DFT results

According to vdW-DF-C09, Mo1 S4 Sn1 (space group P$\bar{6}$m2, no. 187) (remark: doubtful: the cell is unstable against strain in DFT) has an elastic constant C44 of 6.53 GPa.
At the PET-OMat-S (machine-learned potential) level, Mo1 N2 Nb1 (space group P3m1, no. 156) shows an elastic constant C44 of 240.0 GPa, a Poisson's ratio (Hill average) of 0.248, a longitudinal speed of sound in a polycrystal of 8.204 km/s, a transverse speed of sound in a polycrystal of 4.747 km/s and an elastic Debye temperature of 714.7 K.
According to PBEsol, Ag1 Au2 N1 (space group P4/mmm, no. 123) has an elastic constant C44 of 10.39 GPa and a Poisson's ratio (Hill average) of 0.387.
According to PBEsol, Nb has an elastic constant C44 of 17.33 GPa, a Poisson's ratio (Hill average) of 0.426, a longitudinal speed of sound in a polycrystal of 5.085 km/s, a transverse speed of sound in a polycrystal of 1.820 km/s and an elastic Debye temperature of 236.2 K. Measurements on it find a C44 of 28.7 GPa (single crystal, 300 K), a Poisson's ratio of 0.399 (bcc), a longitudinal speed of sound of 4900 m/s, or 4.9 km/s (bcc), a transverse speed of sound of 2092 m/s, or 2.092 km/s (293 K) and a Debye temperature of 276 K (bcc).